C23H27N3O3S (space group P1)
functional: r2SCAN+rVV10
electron occupation of the 2p subshell per carbon atom: 2.8
normalized first moment of the occupied C 2p projected density of states about the VBM: -5.58 eV
electron occupation of the 1s subshell per hydrogen atom: 0.6
normalized first moment of the occupied H 1s projected density of states about the VBM: -6.30 eV
electron occupation of the 2p subshell per oxygen atom: 4.9
normalized first moment of the occupied O 2p projected density of states about the VBM: -3.66 eV

Al2 Au4 Gd3 (space group #12)
functional: r2SCAN meta-GGA
electron occupation of the 3p subshell per aluminum atom: 2.5
occupied Al 3p band center relative to the Fermi level: -2.81 eV

Pt1 Rb2 Te2 (space group #71)
functional: r2SCAN+rVV10
electron occupation of the 5p subshell per tellurium atom: 4.7
normalized first moment of the occupied Te 5p projected density of states about the VBM: -2.18 eV

C9H10ClNO3S (space group #2)
functional: r2SCAN+rVV10
electron occupation of the 2p subshell per nitrogen atom: 3.9
normalized first moment of the occupied N 2p projected density of states about the VBM: -5.58 eV
electron occupation of the 3p subshell per sulfur atom: 1.5
normalized first moment of the occupied S 3p projected density of states about the VBM: -7.34 eV
electron occupation of the 3p subshell per chlorine atom: 5.1
normalized first moment of the occupied Cl 3p projected density of states about the VBM: -2.57 eV

Cs2KTaPo4 (space group I-42m)
functional: r2SCAN+rVV10
electron occupation of the 5p subshell per cesium atom: 6.0
normalized first moment of the occupied Cs 5p projected density of states about the VBM: -8.62 eV
electron occupation of the 3p subshell per potassium atom: 6.0
normalized first moment of the occupied K 3p projected density of states about the VBM: -14.05 eV
electron occupation of the 5d subshell per tantalum atom: 3.7
normalized first moment of the occupied Ta 5d projected density of states about the VBM: -1.70 eV

Ba4CaInAl5 (space group P-6m2)
functional: r2SCAN meta-GGA
electron occupation of the 5p subshell per barium atom: 6.0
occupied Ba 5p band center relative to the Fermi level: -14.07 eV
electron occupation of the 5s subshell per indium atom: 1.6
occupied In 5s band center relative to the Fermi level: -4.80 eV
electron occupation of the 5p subshell per indium atom: 3.5
occupied In 5p band center relative to the Fermi level: -0.62 eV

Hf1 O7 Ru1 Sr3 (space group #107)
functional: r2SCAN meta-GGA
electron occupation of the 5d subshell per hafnium atom: 1.8
occupied Hf 5d band center relative to the Fermi level: -4.85 eV
electron occupation of the 4d subshell per ruthenium atom: 5.9
occupied Ru 4d band center relative to the Fermi level: -4.10 eV
electron occupation of the 2p subshell per oxygen atom: 5.1
occupied O 2p band center relative to the Fermi level: -3.79 eV

Pd6 Pt5 Sn1 (space group #65)
functional: r2SCAN meta-GGA
electron occupation of the 4d subshell per palladium atom: 9.3
occupied Pd 4d band center relative to the Fermi level: -2.76 eV
electron occupation of the 5d subshell per platinum atom: 9.0
occupied Pt 5d band center relative to the Fermi level: -2.99 eV
electron occupation of the 5s subshell per tin atom: 1.3
occupied Sn 5s band center relative to the Fermi level: -8.55 eV

Au1 Cu5 Zn7 (space group #44)
functional: r2SCAN meta-GGA
electron occupation of the 3d subshell per copper atom: 9.8
occupied Cu 3d band center relative to the Fermi level: -3.36 eV
electron occupation of the 5d subshell per gold atom: 9.8
occupied Au 5d band center relative to the Fermi level: -4.61 eV
electron occupation of the 3d subshell per zinc atom: 10
occupied Zn 3d band center relative to the Fermi level: -7.63 eV

Bi2 La1 Rh3 (space group #11)
functional: r2SCAN meta-GGA
electron occupation of the 5d subshell per lanthanum atom: 2.0
occupied La 5d band center relative to the Fermi level: -2.73 eV
electron occupation of the 4f subshell per lanthanum atom: 0.3
occupied La 4f band center relative to the Fermi level: -1.80 eV
electron occupation of the 4d subshell per rhodium atom: 8.5
occupied Rh 4d band center relative to the Fermi level: -2.20 eV

Sc3NbMn8 (space group P1)
functional: r2SCAN meta-GGA
electron occupation of the 3d subshell per scandium atom: 1.9
occupied Sc 3d band center relative to the Fermi level: -1.49 eV
electron occupation of the 4d subshell per niobium atom: 4.5
occupied Nb 4d band center relative to the Fermi level: -1.57 eV
electron occupation of the 3d subshell per manganese atom: 5.6
occupied Mn 3d band center relative to the Fermi level: -2.91 eV

ScIr2Ga2 (space group P4/mbm)
functional: r2SCAN meta-GGA
electron occupation of the 3d subshell per scandium atom: 1.8
occupied Sc 3d band center relative to the Fermi level: -2.42 eV
electron occupation of the 5d subshell per iridium atom: 8.1
occupied Ir 5d band center relative to the Fermi level: -3.14 eV
electron occupation of the 4s subshell per gallium atom: 1.0
occupied Ga 4s band center relative to the Fermi level: -8.07 eV